First-principles data

Crystal  Symmetry  Case  Method  Distance between B and its closest neighboring atom at the core [Å]  net charge of B at the dislocation core from Löwdin population analysis [e]  Lowest-energy site to core center distance [Å]  Excess Voronoi volume of its most stable site in the clean dislocation core [%]
Pt  Fm-3m  interstitial B at the 1/2⟨110⟩ 60° dislocation, Burgers vector 1/2⟨110⟩, line along ⟨110⟩, glide plane (111), one defect per 8.3 Å of line  DFT-PBEsol  2.08  -0.78  4.3  4.4